Compound	System	Method	Remark	Barrier for a neighbouring Ti atom to hop in [eV]
Ti vacancy in amorphous Ti₄₂Si₈N₅₀	mean value over the sites sampled	RPBE on r2SCAN geometries	not checked against measurements; a learned potential made the glass; other atoms move most in some hops; sites were chosen for an easy hop of the host's atom	0.94
Ti vacancy in amorphous TiB₂	mean value over the sites sampled	PBEsol on r2SCAN geometries	not checked against measurements; a learned potential made the glass; sites were chosen for an easy hop of the host's atom	1.73